| compound | system | method | remark | vertical PL energy, conduction band electron captured by the defect at q = -2 [eV] | vertical excitation energy from the defect level to the CBM, initial charge state -3 [eV] |
|---|---|---|---|---|---|
| monoclinic hafnium oxide | calcium–hydrogen complex (Ca_Hf–H_i), total spin moment of 1 μB in the -2 charge state and 0 μB in the -3 charge state, with a metastable structure in the -2 charge state | HISS | one charge is never the lowest (negative U); the pair isn't bound at some charges; such values missed their lab check | 0.65 | 4.87 |